r²SCAN predicts that CdHg3Zn4Se8 [P3m1] (+0.8% (10-10) biaxial strain) has a c lattice constant of 27.80 Å, a mass per unit volume of 6.386 g/cm3, an average nearest-neighbor distance of 2.531 Å, a minimum first-shell distance around Hg of 2.641 Å, a longest Hg bond length in the first coordination shell of 2.656 Å and a strain perpendicular to the (10-10) plane of -0.811 %.